{"formula": "LaMgPt2Ge2", "sg": "P-3m1", "xc": "r2SCAN meta-GGA", "Vzz(Pt) [×10²¹ V/m²]": 16.4, "Pt-site field-gradient asymmetry parameter": 0.00}